| Formula | System | Theory | Remark | net charge on As from ground-state IAO population analysis [e] |
|---|---|---|---|---|
| Al2O3 on As-terminated In0.5Ga0.5As(001) | As atom (bonded to 1 H at 1.51 Å, 1 As at 2.44 Å, 1 Ga at 2.50 Å and 1 In at 2.71 Å; bonded to the added H; 1.4 Å into the In0.5Ga0.5As from the interface) at a regular As-As bond with added 2 H (charge +2; 1.1 Å into the In0.5Ga0.5As from the interface) in a stack | hybrid DFT (HSE06) | one small model of the interface; the alloy is an ordered stand-in; atoms move off their sites | 0.12 |